Computed values

## Mg-for-Al and O-for-N co-substitution pair at the (11-20) 180° domain wall of wurtzite-structure AlN, armchair inversion domain wall, net defect charge 0, positions (0.333, 0.667, 0) and (-0.333, 0.333, 0) in the non-polar parent unit cell, 107 Å² of wall per defect pair
r²SCAN+rVV10 results
d_min(Mg) at the lowest-energy domain-wall site: 1.96 Å
Mg Bader charge at the energetically favoured wall site: 1.70 e
d_min(O) at the lowest-energy domain-wall site: 1.85 Å
O Bader charge at the energetically favoured wall site: -1.79 e
shortest bond length of Mg in the energetically favoured domain: 1.99 Å
net atomic charge of Mg from Bader analysis, preferred domain: 1.70 e

## Mg substituting for Al at the 180° domain wall on (10-10) in wurtzite AlN, IDB* zigzag wall, q = -1, 185 Å² of wall per defect
r²SCAN+rVV10 results
d_min(Mg) at the lowest-energy domain-wall site: 2.00 Å
Mg Bader charge at the energetically favoured wall site: 1.69 e
shortest bond length of Mg in the energetically favoured domain: 2.02 Å
net atomic charge of Mg from Bader analysis, preferred domain: 1.69 e

## Mg-for-Ti substitution complexed with V_O at a tetragonal PbTiO3 180° DW (wall plane (100)), with a and b clamped to SrTiO3, charge 0, defect at (0.5, 0.5, 0.5) and (0.5, 0, 0.5) of the non-polar parent's cell, one defect per 65 Å² of wall
r²SCAN+rVV10 results
d_min(Mg) at the lowest-energy domain-wall site: 1.94 Å
Mg Bader charge at the energetically favoured wall site: 1.75 e
shortest bond length of Mg in the energetically favoured domain: 1.94 Å
net atomic charge of Mg from Bader analysis, preferred domain: 1.75 e